Simulation summary

[PET-OMat-S (machine-learned potential)] ordered Nb₂Se₁.₅S₁.₅ (#6): volume = 19.7 Å³/atom
[r2SCAN meta-GGA] Ag₂IrCu₂₁ (#10): volume = 12.1 Å³/atom